Calculations on BaLa$_{2}$O$_{14}$Te$_{5}$ [C2/c, No. 15] with DFT-r2SCAN yield an energy spacing of the two uppermost valence bands of 0.00 eV.
With DFT-r2SCAN, we obtain for RbKZnF4 [I4mm] an E_above_hull of 4 meV/atom, a cohesive energy per atom of 3.80 eV atom⁻¹ and a theoretical density of 3.94 g cm⁻³.
Calculations on intermetallic Hf$_{3}$Mo$_{2}$Ga$_{3}$ [P6$_{3}$/mcm, No. 193] with DFT-r2SCAN yield a Ga 4p orbital occupancy per atom of 2.4 and a Ga 4p-band center vs. E$_{F}$ (occupied states) of -2.67 eV.
With r2SCAN+U, we obtain for CaLaMnSnO6 [P1] a Sn 5s orbital occupancy per atom of 0.6, a band center ε_5s − E$_{VBM}$ of occupied Sn states of -7.64 eV, a Sn 5p orbital occupancy per atom of 0.9, a band center ε_5p − E$_{VBM}$ of occupied Sn states of -5.00 eV, an O 2p orbital occupancy per atom of 5.1 and a band center ε_2p − E$_{VBM}$ of occupied O states of -3.17 eV.
With r2SCAN+SOC, we obtain for C15H12N2O4S [P-1] a VB spin splitting of 0.00 meV, a valence-band spin-splitting constant of 0.00 eV Å, a spin-orbit-induced spin splitting in the conduction band of 0.00 meV and a conduction-band spin-splitting constant α of 0.00 eV Å.
With DFT-r2SCAN, we obtain for K$_{2}$U$_{2}$MoO$_{10}$ (potassium uranium molybdenum oxide) [P2$_{1}$/c, No. 14] a shortest Mo–O bond length of 1.74 Å, a shortest U–O bond length of 1.82 Å and a shortest K–O bond length of 2.73 Å.
Calculations on orthorhombic Ba$_{2}$O$_{4}$Si [Pnma, No. 62] with DFT-r2SCAN yield a zz component of the Si electric-field-gradient tensor in its principal axis system of 0.93 ×10²¹ V/m² and a η$_{Q}$(Si) of 0.68.
With r2SCAN shifted to the HSE06 gap, we obtain for Ca$_{2}$PtO$_{4}$ (calcium platinum oxide) [Imma, No. 74] a zero-frequency electronic refractive index of 2.08, a high-frequency dielectric constant ε$_{∞}$ of 4.32, a RI at 589 nm of 2.15, a static electronic birefringence of 0.204, a Δn(589 nm) of 0.231 and a ν$_{d}$ of 19.
When CoNb2O6 (Pbcn) is measured, the density is 5.56 g/cm³. With r2SCAN+U, we obtain for CoNb2O6 [Pbcn] an elastic shear modulus of 70.6 GPa, an elastic modulus of 185 GPa, a lateral contraction ratio ν of 0.31, a theoretical density of 5.52 g cm⁻³, a bulk modulus B of 161 GPa and an A^U of 0.17.
Calculations on TaCo4Cu [F-43m] with DFT-r2SCAN yield a magnetic moment of 0.9 μB per atom.
Calculations on Ba(OH)$_{2}$·3H$_{2}$O [Pnma, No. 62] with r2SCAN+rVV10 shifted to the HSE06 gap yield a direct optical absorption onset E$_{onset}$ at 1 μm⁻¹ of 6.91 eV, a calculated absorption edge offset above E$_{g}$ of 0.17 eV, a direct optical absorption onset E$_{onset}$ at 10 μm⁻¹ of 7.92 eV, a direct absorption coefficient at 589 nm of 0.00 per μm and a photovoltaic efficiency limit of a 0.5 μm film from direct optical transitions of 0.0 %.
Calculations on intermetallic Th$_{2}$Hg$_{3}$Sn$_{3}$ [Pmmm, No. 47] with DFT-r2SCAN yield a width of the hyperbolic region of 0.00 eV and a ⟨ε$_{2}$^inter⟩ (800–2500 nm) of 52.
With DFT-r2SCAN, we obtain for Ta2CoRh [P4/mmm] a mean Bader charge on tantalum atoms of 0.96 e, a mean Bader charge on cobalt atoms of -0.82 e and a mean Bader charge on rhodium atoms of -1.10 e.
Calculations on intermetallic ScMg$_{2}$Au$_{4}$Al [R-3m, No. 166] with DFT-r2SCAN (remark: metallic, and in good metals electrons carry most of the heat) yield a Pugh ratio (K/G) of 2.90, a longitudinal wave velocity of 3.82 km/s, a speed of sound (transverse waves) of 1.86 km/s, an average acoustic velocity of 2.09 km/s, a Debye temperature (Θ$_{D}$) of 239 K and a theoretical minimum κ$_{L}$ of 0.62 W/mK.
With DFT-r2SCAN, we obtain for BaGdO$_{3}$ (barium gadolinium oxide) [Imma, No. 74] a T$_{Curie}$ of 340 K, a mean-field transition temperature T$_{MF}$ of 426 K, a Curie–Weiss temperature of 426 K and an energy span of the magnon dispersion of 59 meV.
With DFT-r2SCAN, we obtain for gamma-N$_{4}$Sn$_{3}$ an energy spacing of the two uppermost valence bands of 0.00 eV.
Calculations on intermetallic SrMg$_{3}$Cu [P2$_{1}$/m, No. 11] with DFT-r2SCAN yield a volume of 25 Å³ per atom.
With DFT-r2SCAN, we obtain for ZrTi3Mn2 [P4/mmm] a shortest Ti–Mn bond length of 2.54 Å and a nearest-neighbour Zr–Zr distance of 3.02 Å.
With r2SCAN+rVV10, we obtain for C12H8B2Br2O2 [P21/c] an electron effective mass m$_{e}$* along the b direction of 1.9 m0 and a m$_{e}$* along a of 4.2 m0.
Calculations on intermetallic Ni$_{4}$ZnGa$_{3}$ [P4/mmm, No. 123] with DFT-r2SCAN yield a Fermi-level DOS projected onto Ni 3d orbitals (per eV per Ni atom) of 0.59, a Fermi-level DOS projected onto Zn 3d orbitals (per eV per Zn atom) of 0.013, a Fermi-level DOS projected onto Ga 4s orbitals (per eV per Ga atom) of 0.052 and a Fermi-level DOS projected onto Ga 4p orbitals (per eV per Ga atom) of 0.29.
With DFT-r2SCAN, we obtain for Ta$_{3}$Co$_{5}$B$_{2}$ (tantalum cobalt boride) [P4/mbm, No. 127] a shortest Co–B bond length of 2.09 Å, a shortest Ta–Co bond length of 2.53 Å and a shortest Ta–B bond length of 2.56 Å.
Calculations on Y2Cu4Zn5 [Immm] with DFT-r2SCAN yield a Fermi-level DOS projected onto Y 4d orbitals (per eV per Y atom) of 1.01, a Fermi-level DOS projected onto Cu 3d orbitals (per eV per Cu atom) of 0.076 and a Fermi-level DOS projected onto Zn 3d orbitals (per eV per Zn atom) of 0.009.
With DFT-r2SCAN, we obtain for intermetallic Pt$_{4}$In [I4/m, No. 87] a ρλ figure of merit along the worst transport axis of 14.0 ×10⁻¹⁶ Ω m².
With DFT-r2SCAN, we obtain for intermetallic Cu$_{2}$Zn [I4$_{1}$/amd, No. 141] a Cu 3d orbital occupancy per atom of 9.8, a Cu 3d-band center vs. E$_{F}$ (occupied states) of -3.27 eV, a Zn 3d orbital occupancy per atom of 10 and a Zn 3d-band center vs. E$_{F}$ (occupied states) of -7.79 eV.
With r2SCAN+rVV10, we obtain for (NH4)2Zn(H2P2O7)2·2H2O [P-1] a m$_{e}$* of 0.51 m0.
With r2SCAN+rVV10, we obtain for C$_{4}$H$_{9}$FNO$_{3}$P [P2$_{1}$2$_{1}$2$_{1}$, No. 19] a calculated minimum vertical gap between the valence and conduction bands of 6.18 eV.
Calculations on FePdAu2 [P4/mmm] with DFT-r2SCAN yield a formation energy from the elements of 0.0 eV atom⁻¹.
With DFT-r2SCAN, we obtain for KTl$_{3}$Zn$_{2}$F$_{8}$ (potassium thallium zinc fluoride) [P-3m1, No. 164] a mean Bader charge on potassium atoms of 0.88 e, a mean Bader charge on thallium atoms of 0.87 e, a mean Bader charge on zinc atoms of 1.44 e and a mean Bader charge on fluorine atoms of -0.80 e.
Calculations on intermetallic LaYAu$_{2}$ [P4/mmm, No. 123] with DFT-r2SCAN yield a zz component of the La electric-field-gradient tensor in its principal axis system of 5.74 ×10²¹ V/m², a η$_{Q}$(La) of 0.00, an absolute value of the nuclear quadrupole coupling constant of lanthanum of 28.6 MHz, a highest zero-field quadrupole resonance frequency of the La nuclei of 6.13 MHz, a zz component of the Y electric-field-gradient tensor in its principal axis system of -2.46 ×10²¹ V/m² and a η$_{Q}$(Y) of 0.00.
With r2SCAN+rVV10, we obtain for Y6Bi2Sb3Te [C2/m] an avg. Bader vol. (Y) of 17.1 Å3, an avg. Bader vol. (Bi) of 44.0 Å3, an avg. Bader vol. (Sb) of 42.5 Å3 and an avg. Bader vol. (Te) of 42.0 Å3.
Calculations on intermetallic V$_{2}$MoAu [P4/nmm, No. 129] with DFT-r2SCAN yield a L* value of 84, an a* of 2, a color parameter b* of 4 and a chroma (C*$_{ab}$) of 4.
With r2SCAN+rVV10 shifted to the HSE06 gap, we obtain for C$_{11}$H$_{12}$N$_{4}$O [C2/c, No. 15] a zero-frequency electronic refractive index of 1.81, a high-frequency dielectric constant ε$_{∞}$ of 3.27, a RI at 589 nm of 1.87, a static electronic birefringence of 0.069, a Δn(589 nm) of 0.074 and a ν$_{d}$ of 19.